r2SCAN gives a small electron polaron in Y3KF10 in Fm-3m a self-trapping energy EST of 1.15 eV, a level position below the CBM of 4.21 eV and a structural distortion energy ΔE_dist of 3.06 eV.
HSE06 gives the (001) Zn2BO4H surface in P2_1 (top layer H, then O, from the bulk band edges) an electron affinity of 3.00 eV.
r2SCAN with HSE06 band edges gives Mg substituting for Cu in CuAgGeSe3 in Cc (optimal growth conditions for forming the defect) (remark: further charges may be stable) an E_form at the VBM (q = +1) of 0.06 eV.
HSE06 gives the (001) Pt2CuCa7O12 surface in C2 (top layer O, then 2 Ca, from the bulk band edges) an electron affinity of 1.19 eV.
r2SCAN predicts that the (001) ZnCoSr2N surface in P4/mmm (top layer half a plane of CoZn, then Sr2N) has a work function of 3.39 eV.
HSE06 gives the (10-11) surface of Ba5Bi3 in P63/mcm (ending in half a plane of Ba over Bi, Ba, BaBi, Ba, Bi, 2 Ba and Bi, from the bulk band edges) an electron affinity of 2.64 eV.
r2SCAN with HSE06 band edges gives antisite Co on the Sb sublattice in CoSbS3 in Pnma (optimal growth conditions for forming the defect) an E_form at the VBM (q = 0) of 1.15 eV, an E_form at the VBM (q = -1) of 1.66 eV and an E_form at the VBM (q = -2) of 2.38 eV.
r2SCAN gives the (01-12) Ni9Mg2Ca surface in R-3m (top layer 3 Ni, then Mg) a direction-averaged surface stress (tensile positive) of 1.0 N/m.
HSE06 predicts that a S vacancy in SnHgAg2S4 in I-42m (remark: further charges may be stable) has a trap level Et − Ev (+2/0) of 0.36 eV and a trap depth Ec − Et (+2/0) of 0.60 eV.
r2SCAN predicts that the (10-10) Al3Y9O2 surface in P-3m1 (top layer half a plane of Y, then YAlO, 2 Y and YAl) has a surface energy σ of 1.14 J/m².
r2SCAN predicts that a dilute Mo solute in Mg2CoIr5B2 in P4/mbm (remark: it replaces Co; with a chemical potential of -0.34 eV for the replaced atom) has a solution energy referenced to the solute's elemental chemical potential of -0.62 eV.
r2SCAN+rVV10 with HSE06 band edges predicts that a Cl vacancy in Ca3AsCl3 in Pm-3m (optimal growth conditions for forming the defect) has a formation energy with the Fermi level at midgap of 0.56 eV.
r2SCAN+rVV10 predicts that CsH4I3 in C2/m has a layer thickness d (between outermost atomic centres) of 5.97 angstrom, a basal spacing of the crystal of 7.91 angstrom and a shortest distance between atoms in adjacent layers of 3.32 angstrom.
r2SCAN gives the (001) CuSr2F6 surface in Cmce (top layer half a plane of F, then 2 F and Sr2Cu, from the bulk band edges) an ionization potential of 7.13 eV.
HSE06 gives Mg on C's site next to interstitial H in C in Fd-3m a total magnetic moment in charge state +1 of 2 μB, a total magnetic moment in charge state 0 of 1 μB and a total magnetic moment in charge state -1 of 0 μB.
r2SCAN predicts that the (112) surface of BaAu2InSn in P4/nmm (ending in AuIn over Ba2Au2Sn2) has a direction-averaged surface stress (tensile positive) of 1.0 N/m.
r2SCAN with HSE06 band edges predicts that La on Sr's site in SrSnV2O8 in C2/c (remark: further charges may be stable) has a zero-phonon energy for hole capture at a centre of charge 0 of 3.71 eV, a Franck–Condon shift for hole capture at charge 0 of 1.01 eV, a mean energy of the phonons coupled to hole capture by a centre of charge 0 of 80 meV, a S (Huang–Rhys, lower bound) for h⁺ capture at q = 0 of 12.7, a classical activation energy for non-radiative capture of a hole by the defect with charge 0 of 1.80 eV and an emission peak energy for radiative hole capture in charge state 0 of 2.70 eV.
r2SCAN with HSE06 band edges gives O vacancy in YScO2Se in P21/m (site 2e at 0.97 0.25 0.1) (remark: further charges may be stable) a photoluminescence linewidth at room temperature for recombination of a valence-band hole with the defect in charge state +1 of 0.64 eV.
r2SCAN gives the (111) A15 CoV3 surface (top layer half a plane of Co, then 3 V) a surface energy σ of 3.28 J/m².
r2SCAN with HSE06 band edges gives a native Al interstitial in YAP (AlYO3) (remark: further charges may be stable) a trap level Et − Ev (+3/+2) of 4.70 eV, a trap depth Ec − Et (+3/+2) of 2.66 eV, a trap level Et − Ev (+2/+1) of 4.89 eV and a trap depth Ec − Et (+2/+1) of 2.47 eV.
r2SCAN with HSE06 band edges predicts that Ga on Ca's site in Ca6GaN5 in P63/mcm has a trap level Et − Ev (+1/0) of 1.60 eV and a trap depth Ec − Et (+1/0) of 0.03 eV.
r2SCAN with HSE06 band edges gives antisite As on the Si sublattice in chalcopyrite ZnSiAs2 in I-42d (optimal growth conditions for forming the defect) an E_form at the VBM (q = +1) of 0.08 eV, an E_form at the VBM (q = 0) of 1.08 eV and an E_form at the VBM (q = -1) of 2.51 eV.
r2SCAN with HSE06 band edges predicts that B substituting for Ga in Ga3Fe in P4_2/mnm (Wyckoff position 4c at (0, 0.5, 0), growth conditions giving the defect its lowest formation energy) has a formation energy with the Fermi level at midgap of 1.60 eV.
r2SCAN+rVV10 predicts that the (011) AuGdBaSe3 surface in Cmcm (top layer Au, then Se) has an atom-projected moment m of the Gd atoms closest to the surface of 6.99 μB.
r2SCAN gives the Au–Si complex (Au_Si–Si_i) in c-Si an association energy for Au_Si⁻¹ + Si_i⁰ → (Au_Si-Si_i)⁻¹ (positive means attraction) of 2.67 eV.
r2SCAN+rVV10 predicts that Sb/Se site exchange in Sb2Se3 in C2/m (charge: 0) has an energy required to interchange two atoms on nearby lattice sites of 1.81 eV.
r2SCAN with HSE06 band edges predicts that C on P's site in Ca3Ga2P4 in C2/c (site 8f at 0.15 0.09 0.94, in the growth that favours it most) has an E_form at the VBM (q = +1) of 3.52 eV, an E_form at the VBM (q = 0) of 2.79 eV and an E_form at the VBM (q = -1) of 2.81 eV.
r2SCAN predicts that the (110) IrSc2O6 surface in P4_2/mnm (top layer O, then 2 O) has a direction-averaged surface stress (tensile positive) of 0.8 N/m.
r2SCAN with HSE06 band edges predicts that Li on Zn's site in Zn4Se3S in P-43m (in the growth that favours it most) (remark: further charges may be stable) has a formation energy with the Fermi level at midgap of -0.02 eV.
r2SCAN gives a dilute Zn solute in α-Zr in P63/mmc (remark: it replaces Zr) a solution energy referenced to the solute's elemental chemical potential of -0.19 eV, a dissolution enthalpy under solute-saturated conditions of 0.45 eV, a ΔV of -10.6 Å³ per solute atom and a strongest solute–vacancy binding energy among neighboring sites of 0.03 eV.
r2SCAN predicts that the (110) surface of half-Heusler VRuSb in F-43m (ending in VRuSb over VRuSb, from the bulk band edges) has an electron affinity of 4.07 eV.
r2SCAN with HSE06 band edges predicts that H vacancy in Sr(OH)2 in Pnma (site 4c at 0.41 0.25 0.19) has a number of singly occupied orbitals in the +1 charge state of 0.00, a number of singly occupied orbitals in the 0 charge state of 1 and a number of singly occupied orbitals in the -1 charge state of 0.00.